Within GGA-PBEsol, the (100) face of yttrium iridium gallium silicide YIr2GaSi (P4/nmm) (8.1 Å film) is found to have a specific surface energy of 1.9 J/m².
Within GGA-PBEsol, Cr_Mo (next to 2 Mo, 4 Nb and 2 Ti) in intermetallic TiNb2Mo5 (I4/mmm) (10% Cr) (remark: doubtful: the k-mesh, or the interpolation on it, may be too coarse) is found to have an electronic density of states near the Fermi level (within about 0.4 eV) of 0.810 states/eV per atom.